Computed values

formula & space group & system & expt. & functional & theoretical energy gap [eV] \\
\hline
BaIn$_4$Sb$_2$ & C2/m & +1.5% shear deformation between [001] and [010] & - & hybrid DFT (HSE06) & 0.0 \\
MgLi2SiTe4 & I-4, tetragonal & on the lattice of Li2MgGeTe4 & - & hybrid DFT (HSE06) & 2.6 \\
Fe$_2$B & I4/mcm & parallel spin alignment & Fe2B (I4/mcm): band gap 0 eV (a metal, no gap) & hybrid DFT (HSE06) & 0.0 \\
BiSb$_3$SeTe$_5$ & - & freestanding sheet & - & DFT-PBEsol & 0.7 \\